First-principles data

Formula & Space group & Case & Theory & Remark & Result \\
\hline
RbH4VO2F4 & C2/c, #15 & neutral H self-interstitial, 24-atom cell & DFT-HSE06 & doubtful & computed maximum bandgap in the neighbourhood of the Fermi energy 3.183 eV \\
Mo5Se8Te2 & - & sheet & DFT-r2SCAN & - & EA 3.8 eV \\
Ga2SrSi2 & P-3m1, #164 & - & PET-OMat-S (machine-learned potential) & - & elastic stiffness coefficient c44 6.67 GPa; Poisson's ratio from the Hill-averaged bulk and shear moduli 0.370; polycrystalline longitudinal sound velocity 4.058 km s⁻¹; speed of sound (shear waves, polycrystal) 1.843 km s⁻¹; Debye temperature ΘD from the average sound velocity 217.0 K \\
MgRb2IBr3 & C2/m, #12 & - & DFT-HSE06 & - & computed bandgap 4.4 eV \\